Simulation summary

HfMoO5 [Pm, monoclinic] by PBE -> average volume per atom 13.9 Å³ per atom
VMoC [P3m1], +1% biaxial strain in the (11-20) plane by PBE -> length of lattice vector a 3.001 Å, lattice constant c 4.622 Å, density ρ 7.374 g cm⁻³, mean nearest-neighbour (NN) spacing 2.058 Å, minimum first-shell distance around V 2.030 Å, largest V–ligand distance in the first coordination shell 2.045 Å
NaSr3BiO6 [R-3c, rhombohedral] by WC (remark: doubtful) -> direction-averaged hole mass m_h (harmonic mean) 2.448 m0
Fe4Pd [I4/mmm, tetragonal] by PET-OMat-S (machine-learned potential) -> shear modulus (VRH average) 47.34 GPa, Hill-averaged Young's modulus 129.9 GPa, elastic constant C11 212.5 GPa, elastic constant C12 129.5 GPa, elastic constant C13 162.2 GPa, elastic constant C33 192.1 GPa
LaCu4Ni [Cmmm, orthorhombic] by PBEsol -> average volume per atom 14.9 Å³ per atom
ErSi2 [P6/mmm], +2% uniaxial strain along [0001] by PBEsol -> calculated VBM–CBM gap 0.00 eV
WMoNi2 [Pmm2] by PBEsol -> calculated VBM–CBM gap 0.00 eV
HfTiSi2 [P21/m] by r2SCAN -> length of lattice vector a 5.119 Å, b 3.698 Å, lattice constant c 6.719 Å, density ρ 7.378 g cm⁻³, mean nearest-neighbour (NN) spacing 2.524 Å, angle β between the conventional lattice vectors a and c 90.93 °